hydroxylated monoclinic HfO2(001), with 7.6 bridging OH per nm², reaction O-Zr(NMe2)3* + H2O → O-Zr(NMe2)2(OH)* + HNMe2 (co-reactant's ligand exchange; following O-H* + Zr(NMe2)4 → O-Zr(NMe2)3* + HNMe2; the grafted Zr is bonded to two O and one OH of the surface), 1.06 nm² cell / HSE06-D3(BJ)//r²SCAN+rVV10 / calculated HOMO–LUMO gap of the thin slab before reaction (including surface states): 4.03 eV / vacuum-aligned highest occupied eigenvalue of the initial slab: -5.47 eV / lowest unoccupied energy level of the starting slab with respect to vacuum: -1.44 eV / calculated HOMO–LUMO gap of the thin slab at the TS (including surface states): 4.49 eV / calculated thin-slab band gap including surface states after the reaction and removal of any gaseous product: 4.72 eV / vacuum-referenced highest occupied level of the reacted slab once any volatile product has desorbed: -5.88 eV
reaction of MoO2I2 with SiHCl3 to form MoO2(SiCl3)I and HI in the gas phase / transition-state theory with Eckart tunneling on ωB97M-V//ωB97X-D3(BJ) (remark: not checked against measurements) / log10 of the high-pressure-limit rate constant (cm³ molecule⁻¹ s⁻¹) at 100 °C: -38.1 / log10 of the high-pressure-limit rate constant (cm³ molecule⁻¹ s⁻¹) at 200 °C: -33.2 / log10 of the high-pressure-limit rate constant (cm³ molecule⁻¹ s⁻¹) at 300 °C: -29.9 / log10 of the high-pressure-limit rate constant (cm³ molecule⁻¹ s⁻¹) at 400 °C: -27.6
(OH + H)/Si(100)-(2×1) with one pair on every dimer and all pairs oriented alike along the row, band of the antisymmetric C-H stretch of CH2 bonded to C and N (mixed with the antisymmetric C-H stretch of CH3 bonded to N; the higher in wavenumber of 2 such; one mode per cell) at the reacting site after the step O-H* + Hf(NEtMe)4 → O-Hf(NEtMe)3* + HNEtMe, lateral cell size 1.2 nm² / r²SCAN+rVV10 (remark: not checked against measurements; the product may have lower forms) / absolute IR intensity A per cell (E-field perpendicular to the surface): 0.2 km/mol
clean Cu(100), F atom (bonded to 2 Cu of the surface; F-surface Cu 2.05 to 2.10 Å; one of 2 alike) of reacted SF6 (split into F3S (with no bond to the surface) and 3 × F (on Cu)), coverage = 0.99/nm2 / r²SCAN ΔSCF on r²SCAN+rVV10 geometries (remark: its lab check passed, but had no case like this; other products may be lower) / F 1s binding energy (referenced to the Fermi level, calibrated to one measured line): 683.61 eV